Computed values

a-SiO2 slab with 4.1 surface OH per nm², reaction Ru(chd)(CO)3 → Ru(chd)(CO)2* + CO (Ru(chd)(CO)3 = tricarbonyl(1,3-cyclohexadiene)ruthenium) at a full inhibitor layer of trimethoxy(propyl)silane (bound by Si(nPr)(OMe)3 + H* → SiC5H13O2* + CH4O; 2.8 per nm²), supercell area 1.45 nm², p_gas = 10 Pa; transition-state theory on ωB97M-V//r²SCAN+rVV10 (remark: not checked against measurements; from a constrained structure, not a true saddle; one patch of a glass that a learned potential made; the slab has a lower form; with estimated vibrations); log10 of the rate constant of the reaction from the adsorbed state in s⁻¹ (250 °C) -22.3
the first transition state in the aqueous cleavage of the Si-O bond of Si(OH)3-OSiH3 (a cluster model of SiO2) by HO2⁻ (keeping its O-O bond), 3 further explicit waters, etchant at 1 mol/L, associative path; at this point: Si-O forms; B3LYP-D4/C-PCM; Si-O distance (bond to the leaving group) 1.681 Å; magnitude of the imaginary frequency 120 cm-1; Si-O distance (forming bond) 2.254 Å; angle between the forming bond and the bond to the leaving group 178 degrees
non-crystalline In-Zn oxide of metal composition In:Zn = 1:2, Zn atom (bonded to 4 O; 3.95 Å from the defect) at an O vacancy (charge 0; the missing O was bonded to 3 In and 1 Zn; nearest metals In at 1.2 Å, Zn at 2.1 Å, In at 2.3 Å, In at 3.1 Å and In at 3.2 Å); DFT-r2SCAN (remark: such values missed their lab check; a learned potential made the glass; the structure isn't a minimum in HSE06); quadrupole coupling C_Q of ⁶⁷Zn 18.1 MHz; field-gradient asymmetry η 0.88
a-InGaZnO (In:Ga:Zn = 2:1:2), O atom (bonded to 1 In, 1 Ga and 1 Zn; to 1 In, 1 Ga and 2 Zn without the defect; 3.30 Å from the defect) at interstitial H (charge +1; as a hydroxyl; nearest metals In at 2.5 Å, Ga at 2.7 Å, In at 2.7 Å, In at 2.9 Å and Ga at 2.9 Å); DFT-r2SCAN (remark: not checked against measurements; a learned potential made the glass; without the cell's charged background, about 0.2 eV higher per unit of positive charge; with the core hole its sign may differ); initial-state O 1s binding-energy shift (relative to its element's mean in the defect-free film) 0.19 eV; initial-state O 1s binding-energy shift (relative to the same atom without the defect) -0.05 eV
an adlayer of CH3 on Si-terminated tetragonal MoSi2(112), 1.24 nm² cell; r²SCAN+rVV10//rev-vdW-DF2 (remark: not checked against measurements; the surface itself rearranges); mean adsorption energy per adsorbate (negative if bound) (6.5 per nm²) -2.31 eV; mean adsorption energy per adsorbate (negative if bound) (8.1 per nm²) -2.15 eV; mean adsorption energy per adsorbate (negative if bound) (9.7 per nm²) -1.95 eV; mean adsorption energy per adsorbate (negative if bound) (10.5 per nm²) -1.85 eV; mean adsorption energy per adsorbate (negative if bound) (12.9 per nm²) -1.34 eV
gas-phase electron-impact dissociative ionization GeBrI + e⁻ → I⁺ + GeBr + 2e⁻; CCSD(T)//ωB97X-D3(BJ) (remark: not checked against measurements); thermochemical threshold energy at 0 K 12.91 eV
a-Al2O3 slab with 7.2 surface OH per nm², MoO2Br2 adsorbed on a full inhibitor layer of (dimethylamino)trimethylsilane (bound by SiMe3(NMe2) + H* → SiC3H9* + C2H7N; 2.7 per nm²), less one molecule per cell,, 1.11 nm² periodic slab model; rev-vdW-DF2//r²SCAN+rVV10 (remark: not checked against measurements; one patch of a glass that a learned potential made; the slab has a lower form); molecular adsorption energy (negative if bound) -1.22 eV
V–Co pair (neutral atoms, isolated), lowest state found, E(AB) − E(A) − E(B); scalar-relativistic CCSD(T) (remark: not checked against measurements); interaction energy (0.25 Å apart) 6925.0 eV; interaction energy (0.3 Å apart) 4432.8 eV; interaction energy (0.4 Å apart) 2117.0 eV; interaction energy (0.45 Å apart) 1536.6 eV; interaction energy (0.5 Å apart) 1078.1 eV; interaction energy (0.6 Å apart) 540.9 eV
non-crystalline In-Zn oxide of metal composition In:Zn = 1:1, Zn atom (bonded to 4 O; 2.61 Å from the defect) at interstitial H (charge +1; as a hydroxyl; nearest metals Zn at 2.4 Å, In at 2.5 Å, Zn at 2.6 Å, In at 2.6 Å and In at 2.7 Å); DFT-r2SCAN (remark: not checked against measurements; a learned potential made the glass; without the cell's charged background, about 0.2 eV higher per unit of positive charge; with the core hole its sign may differ); initial-state Zn 1s binding-energy shift (relative to its element's mean in the defect-free film) -0.03 eV; initial-state Zn 1s binding-energy shift (relative to the same atom without the defect) 0.00 eV
amorphous InGaZnO4 (cooled at 270 K/ps), O atom (bonded to 2 In and 1 Ga at 1.85 to 2.14 Å) (the lower in coupling of 2 such), defect-free, quenched sample 5; HSE06 on r²SCAN geometries (remark: such values missed their lab check; a learned potential made the glass); quadrupole coupling C_Q of ¹⁷O 4.43 MHz
clean Mo(110), surface Mo atom (bonded to 10 Mo, and to Cl of the adsorbate; level with the adsorbate-free surface's top heavy atom; one of 3 alike) beside the adsorbed product of the step SiH2Cl* → SiH2* + Cl* (earlier: SiH2Cl2 dissociates at its bond to Cl), adsorbed at an areal density of 0.89/nm²; RPBE ΔSCF on r²SCAN+rVV10 geometries (remark: its lab check passed, but had no case like this; the product may have lower forms); core-level Mo 3d5/2 binding energy (from the Fermi level, calibrated to one measured line) 227.76 eV; core-level Mo 3d5/2 binding-energy shift (relative to the substrate's own line) -0.14 eV
Ne–Xe pair (neutral atoms, isolated), lowest-lying state found, taken as positive with the positive pole at Xe; scalar-relativistic r²SCAN; dipole moment (1.1 Å apart) -1.45 D; dipole moment (1.2 Å apart) -1.90 D; dipole moment (1.3 Å apart) -2.31 D; dipole moment (1.4 Å apart) -2.68 D; dipole moment (1.5 Å apart) -2.88 D; dipole moment (1.6 Å apart) -2.84 D
bare C54-TiSi2(001), surface Ti atom (bonded to 8 Si, and to Cl of the adsorbate; level with the adsorbate-free surface's top heavy atom; one of 2 alike) beside reacted TiCl4 (split into Cl3Ti (on Si and Ti) and Cl (on Ti)), coverage 0.64 per nm²; RPBE ΔSCF on r²SCAN+rVV10 geometries (remark: its lab check passed, but had no case like this; the thin slab distorts; the surface is metastable, as it has a lower form; other products may be lower); core-level Ti 2p3/2 binding-energy shift (relative to the substrate's own line) 0.66 eV
slab model of the orthorhombic Pca21 HfO2 (011) surface (free-standing, 12 cation layers), Ps along c, 1×2 surface mesh, O²⁻ added to and removed from the positive and negative faces respectively, 1 each per 74 Å² cell; r²SCAN+rVV10 (remark: the same calculation in HSE06 missed its lab check; the k-mesh can miss a band edge); ionisation energy (from the bulk band edge, polarization's positive face) 6.45 eV; ionisation energy (from the bulk band edge, polarization's negative face) 6.47 eV
gas-phase dissociative ionization e⁻ + NHtBu → tBu⁺ + NH + 2 e⁻, parent molecule: tert-butylaminyl radical; r²SCAN-D4//ωB97X-D3(BJ) (remark: not checked against measurements); thermochemical threshold energy at 0 K 9.89 eV
B4 Ga0.75Sc0.25N with 4.17% cation deficiency and 4.17% nitrogen deficiency in the form of charge-compensating vacancies, single-domain, fully relaxed Ga34Sc12N46 supercell, one special quasi-random structure; DFT-r2SCAN (remark: the same calculation in r2SCAN+rVV10 missed its lab check); piezoelectric constant d33 5.7 pm/V; piezoelectric constant d31 -3.7 pm/V; piezoelectric constant d15 -7.4 pm/V; piezoelectric constant d33,f of a clamped film (along c) 3.16 pm/V
gallium(III) phosphide (GaP), (H_i + Si_Ga) complex, lowest-energy configuration for each charge state; DD-r²SCAN (remark: the pair may not be bound; not checked against measurements); relaxation volume (charge +2, Fermi level at the valence band top) 9.7 Å³; relaxation volume (charge +2, Fermi level at the conduction band bottom) 3.9 Å³; slope of the formation energy with tensile biaxial strain in the (001) plane (charge +2, Fermi level at the valence band top, minimum over orientations) -81 meV/%; slope of the formation energy with tensile biaxial strain in the (001) plane (charge +2, Fermi level at the valence band top, maximum over orientations) -54 meV/%; slope of the formation energy with tensile strain under uniaxial stress along [110] (charge +2, Fermi level at the valence band top, minimum over orientations) -65 meV/%; slope of the formation energy with tensile strain under uniaxial stress along [110] (charge +2, Fermi level at the valence band top, maximum over orientations) -14 meV/%
Zn–Ba pair (neutral atoms, isolated), lowest state found, classical two-body scattering using the repulsive portion of V(R), COM collision energy; scalar-relativistic PBE0 (remark: not checked against measurements); momentum-transfer cross section (at 100 eV) 4.66 Å²; momentum-transfer cross section (at 300 eV) 2.90 Å²; momentum-transfer cross section (at 1000 eV) 1.63 Å²; momentum-transfer cross section (at 3000 eV) 0.862 Å²
the aqueous equilibrium [ZnCl3(H2O)]⁻ + Cl⁻ ⇌ [ZnCl4]²⁻ + H2O; LC-ωPBE-D3(BJ)/SMD//B3LYP-D4 with no outer waters (remark: the same calculation in ωB97M-V/SMD missed its lab check; the method's mean absolute error on like measurements is 8.8 log units); log10 of the binding constant at 25 °C 5.4
gaseous Ru(CO)3(PH3), name: tricarbonyl(phosphine)ruthenium; ωB97M-V//ωB97X-D3(BJ); root-mean-square radius of the extra electron's orbital in the relaxed anion 1.9 Å
unsupported w-AlN(11-20) film (P6_3mc, 10 cation layers), after adsorption of 1 HF per 27 Å² on each of the two surfaces; r²SCAN+rVV10 (remark: not checked against measurements); mean cation Bader charge in cation layer 1 (counted from the surface, mean of both faces) 2.40 e; mean cation Bader charge in cation layer 2 (counted from the surface, mean of both faces) 2.42 e; mean cation Bader charge in cation layer 3 (counted from the surface, mean of both faces) 2.41 e; mean cation Bader charge in cation layer 4 (counted from the surface, mean of both faces) 2.42 e; mean cation Bader charge in cation layer 5 (counted from the surface, mean of both faces) 2.42 e
β-Si3N4(0001) with 6.0 NH2 and 6.0 NH per nm², band of the N-H stretch of weakly hydrogen-bonded NH bonded to two Si (one mode per cell) at the reacting site after the step N-H* + SiH2I2 → N-SiH2I* + HI, 1.5 nm² cell; rev-vdW-DF2 (remark: the product may have lower forms); mean length of the stretching bonds 1.027 Å
gaseous [Mo(OiPr)4]2; r²SCAN-D4//PBE0-D3(BJ) (remark: a ground state's spin is unsure); energy of the broken-symmetry singlet relative to the quintet -45.7 kJ/mol
Ti substituting for Sc at the Σ5 (310)[001] symmetric tilt grain boundary in L12 Al3Sc, 0.95 solute atoms per nm²; DFT-PBEsol (remark: not checked against measurements); segregation energy from the same sort of site in bulk Al3Sc (negative if bound) (most stable site) -0.24 eV